Calculated properties

Pd<sub>3</sub>Au<sub>2</sub>Ga<sub>2</sub> [C2/m] (ε = -3% along [001], all other strain components zero) was studied in PBEsol, where its density of states N(E) averaged over approximately E<sub>F</sub> ± 0.2 eV equals 0.322 states/eV per atom, its strain energy per atom equals 8.908 meV atom⁻¹ and its axial stress under uniaxial loading (tensile positive) equals -6.398 GPa.
La<sub>2</sub>Al<sub>2</sub>Pb<sub>3</sub>Ge [P3m1] (ε = +1.6% along [11-20], all other strain components zero) was studied in HSE06, where its density of states N(E) averaged over approximately E<sub>F</sub> ± 0.2 eV equals 0.418 states/eV per atom, its strain energy per atom equals 1.976 meV atom⁻¹ and its axial stress under uniaxial loading (tensile positive) equals 1.352 GPa.
Within rev-vdW-DF2, Hf₃SSeTe₄ [P3m1] is found to have a density of states N(E) averaged over approximately E<sub>F</sub> ± 0.2 eV of 0.246 states/eV per atom.
Within LDA, RuCoAg2Al6 [P3m1] (-1.2% biaxial strain in the (10-10) plane) is found to have a density of states N(E) averaged over approximately E<sub>F</sub> ± 0.2 eV of 0.348 states/eV per atom.
YRuAu [Imma] (fixed YRuIr cell) was studied in HLE17, where its density of states N(E) averaged over approximately E<sub>F</sub> ± 0.2 eV equals 0.879 states/eV per atom.
Within MS-B86bl, SrAuZnAs<sub>2</sub> [I-4m2] is found to have a density of states N(E) averaged over approximately E<sub>F</sub> ± 0.2 eV of 0.328 states/eV per atom.
Sr2Mo2CP2 [C2/m] (+2% biaxial strain in the (100) plane) was studied in MGGAC, where its density of states N(E) averaged over approximately E<sub>F</sub> ± 0.2 eV equals 0.681 states/eV per atom.
GeSe [P6<sub>3</sub>/mmc] (at 0.5 GPa) was studied in MS2, where its density of states N(E) averaged over approximately E<sub>F</sub> ± 0.2 eV equals 0.141 states/eV per atom.
Within vdW-DF2, Ti3ZrO [Pm-3m] is found to have a density of states N(E) averaged over approximately E<sub>F</sub> ± 0.2 eV of 0.897 states/eV per atom, a modulus of rigidity (Hill average) of 55.46 GPa, an aggregate Young's modulus Y (VRH) of 145.3 GPa, an elastic tensor component C<sub>11</sub> of 174.3 GPa, an elastic tensor component C<sub>12</sub> of 103.6 GPa and an elastic tensor component C<sub>44</sub> of 74.95 GPa.
Within HISS+SOC, ScHfIn4 [F-43m] is found to have a density of states N(E) averaged over approximately E<sub>F</sub> ± 0.2 eV of 0.362 states/eV per atom.
HfTe [P4/nmm] (+2.4% biaxial strain in the (001) plane) was studied in optPBE-vdW, where its density of states N(E) averaged over approximately E<sub>F</sub> ± 0.2 eV equals 0.665 states/eV per atom, its mean magnitude of the group velocity on the Fermi surface equals 2.905 10⁵ m/s, its strain energy per atom equals 17.13 meV atom⁻¹ and its avg. in-plane stress (+ = tension) equals 4.381 GPa.
W<sub>5</sub>RuNi<sub>2</sub> [P-4m2] was studied in HSEsol, where its density of states N(E) averaged over approximately E<sub>F</sub> ± 0.2 eV equals 0.534 states/eV per atom.
Within HSE06, MnNi5 [P-62m] (-2.25% biaxial strain in the (0001) plane) is found to have a density of states N(E) averaged over approximately E<sub>F</sub> ± 0.2 eV of 0.365 states/eV per atom, a spin polarization near the Fermi level of -40.93 % and a largest single-site spin moment (m<sub>max</sub>) of 3.980 μB.
Within HSE06, Y<sub>2</sub>AuCu [Pmc2<sub>1</sub>] is found to have a density of states N(E) averaged over approximately E<sub>F</sub> ± 0.2 eV of 0.539 states/eV per atom.
Cu<sub>5</sub>Zn<sub>2</sub>Ga [I4/mmm] (+1.2% [110] uniaxial strain) was studied in v2-sregTM, where its density of states N(E) averaged over approximately E<sub>F</sub> ± 0.2 eV equals 0.277 states/eV per atom.
Within PBEsol, Zr<sub>5</sub>Tl [Cmmm] ((010) plane strained biaxially by +0.8%) is found to have a density of states N(E) averaged over approximately E<sub>F</sub> ± 0.2 eV of 1.152 states/eV per atom, a strain energy per atom of 0.948 meV atom⁻¹ and an avg. in-plane stress (+ = tension) of 0.871 GPa.
Pd<sub>6</sub>SbTe<sub>2</sub> [I4mm] ((001) plane strained biaxially by +1%, remaining dimensions unchanged) was studied in PBEsol, where its density of states N(E) averaged over approximately E<sub>F</sub> ± 0.2 eV equals 0.559 states/eV per atom, its strain energy per atom equals 2.298 meV atom⁻¹ and its avg. in-plane stress (+ = tension) equals 2.113 GPa.
NiRhAl<sub>4</sub> [Cmmm] was studied in r²SCAN, where its density of states N(E) averaged over approximately E<sub>F</sub> ± 0.2 eV equals 0.224 states/eV per atom.
ZrPt<sub>6</sub>Cu [P4/mmm] (at 16 GPa) was studied in LDA, where its density of states N(E) averaged over approximately E<sub>F</sub> ± 0.2 eV equals 0.804 states/eV per atom.
Within r²SCAN, Sr<sub>2</sub>LiAuIn<sub>4</sub> [Amm2] is found to have a density of states N(E) averaged over approximately E<sub>F</sub> ± 0.2 eV of 0.390 states/eV per atom.
Within PBEsol, Fe<sub>4</sub>PdAl<sub>5</sub> [P4/mmm] is found to have a density of states N(E) averaged over approximately E<sub>F</sub> ± 0.2 eV of 0.861 states/eV per atom, a spin polarization near the Fermi level of -57.63 %, a largest single-site spin moment (m<sub>max</sub>) of 0.781 μB, a magnetocrystalline anisotropy energy (MAE, easy axis positive) of 0.009 meV atom⁻¹, a magneto-crystalline anisotropy energy (MAE) per volume (positive values favour an easy axis) of 0.126 MJ/m³ and an orbital part of the moment on the most strongly magnetic element of 0.034 μB.
MgPt4Ni2Pd2 [Imm2] was studied in r2SCAN+rVV10, where its density of states N(E) averaged over approximately E<sub>F</sub> ± 0.2 eV equals 0.663 states/eV per atom, its spin polarization near the Fermi level equals -30.40 % and its largest single-site spin moment (m<sub>max</sub>) equals 1.026 μB.
Within vdW-DF3-opt2, TaGeSb [P4/nmm] is found to have a density of states N(E) averaged over approximately E<sub>F</sub> ± 0.2 eV of 0.313 states/eV per atom.
SrTiH<sub>4</sub> [R-3m] was studied in rMS-RPBEl, where its density of states N(E) averaged over approximately E<sub>F</sub> ± 0.2 eV equals 0.328 states/eV per atom.